DFT results

* Sn2MnLi4Se7 (space group Cc): HSE06 theoretical band gap 2.49 eV
* BiAgYb (space group P6_3mc): HSE06 theoretical band gap 0.00 eV
* ordered Cs0.5Li0.5PrS2 (space group Cmcm): HSE06 (remark: 4f levels left out) theoretical band gap 2.64 eV
* Fe2Zr2GeSiC (space group Cm): HSE06 theoretical band gap 0.00 eV
* Al3Cr2W4C3 (space group C2/c): r²SCAN theoretical band gap 0.00 eV
* α-KHF2 (space group I4/mcm): HSE06 theoretical band gap 9.40 eV
* AgLuS2 (space group I4_1/amd): r²SCAN theoretical band gap 1.18 eV
* InCd2NaO4 (space group I-42m): HSE06 theoretical band gap 1.98 eV
* Pd6ScAs (space group P4/mmm): HSE06 theoretical band gap 0.00 eV
* FeCoNa2F8 (space group Cmmm): HSE06 theoretical band gap 3.62 eV
* HgH4TeO6 (space group Pna21): r2SCAN+rVV10 theoretical band gap 2.82 eV
* In5As3S3 (space group Pmm2): GW (G0W0 from r2SCAN) theoretical band gap 1.16 eV
* NaPF6·H2O (space group Pnna): HSE06 theoretical band gap 8.68 eV
* ZnRhRuSb (space group F-43m): HSE06 theoretical band gap 0.00 eV
* C10H4Br2N4S4 (space group P21/c): HSE06 theoretical band gap 1.92 eV
* Hg4Ag5P8Cl5 (space group C2/m): HSE06 theoretical band gap 1.96 eV
* PuNiF6 (space group R-3): r2SCAN+U theoretical band gap 2.23 eV
* CdK2F4 (space group Pbam): HSE06 theoretical band gap 6.21 eV
* Gd6BCl12 (space group R-3): r2SCAN+rVV10 theoretical band gap 0.11 eV
* Ca5Ge3O11 (space group P-1): GW (G0W0 from r2SCAN) theoretical band gap 6.22 eV
* CrI2Br (space group C2/m): HSE06 theoretical band gap 1.79 eV
* Ta3TeBr7 (space group Cm): HSE06 theoretical band gap 1.46 eV
* BaCa2AgF8 (space group P-1): HSE06 theoretical band gap 3.00 eV
* Mn2YCaO6 (space group Pmc2_1): r2SCAN+U theoretical band gap 0.00 eV